m-zirconium(IV) oxide, defect pair of Ta substituting for Zr and Sr substituting for Zr, charge 0, spin 1/2, about C1 symmetry, nucleus: Ta with 7 O at 1.86 to 2.26 Å, part of the defect, 3.92 Å from the atom with the most spin by PBEsol on HSE06 geometries (remark: transition-metal guests' couplings missed their lab check; this charge is never the stable one; the PAW potential made test molecules' isotropic parts too large; the isotropic part lacks core polarization) => isotropic hyperfine interaction parameter for tantalum-181 -0.73 MHz